Computed values

Calculations on LuNa₃O₂F₂ [#166] (temperature: 300) with r²SCAN yield a maximum directional lattice thermal conductivity at 300 K from the Boltzmann transport equation with r2SCAN of 10.19 W/mK, a lowest directional κL at 300 K (r2SCAN) of 2.12 W/mK, a ratio of the largest to the smallest principal lattice thermal conductivity at 300 K calculated with r2SCAN of 4.8, a lattice contribution to the thermal conductivity at 300 K (directional average, single isotope per element, r2SCAN + BTE) of 7.50 W/mK, a mean phonon Γ/ω at 300 K (r2SCAN BTE) of 2.6 % and a mean free path above which phonons carry half of the heat at 300 K (Boltzmann transport, r²SCAN) of 14.0 nm.
With r²SCAN, we obtain for the potassium samarium copper selenide KSm₂CuSe₄ [#63] an average volume per atom of 26.7 Å³ per atom.
Calculations on the rubidium lithium lanthanum fluoride RbLi₂LaF₆ [#123] with r²SCAN yield an average volume per atom of 12.1 Å³ per atom.
Calculations on the strontium bromide SrBr₂ [#164] with r²SCAN yield a mass density of 3.52 g/cm3, an energy above the convex hull of competing phases of 39 meV/atom and a cohesion energy of 3.87 eV atom⁻¹. Experimentally, SrBr2 (P4/n) has a density of 4.22 g/cm³ (288 to 298 K) and a cohesive energy of 3.83 eV per atom (heats of formation).